amorphous In-Ga oxide (In:Ga = 1:5), O atom (bonded to 1 In and 2 Ga; 2.89 Å from the defect) at an O vacancy (charge 0; the missing O was bonded to 1 In and 2 Ga; nearest metals Ga at 1.4 Å, In at 2.0 Å, Ga at 2.7 Å, Ga at 2.9 Å and Ga at 3.3 Å) | LAK on r²SCAN geometries (remark: such values missed their lab check; a learned potential made the glass) | C_Q(¹⁷O) 4.62 MHz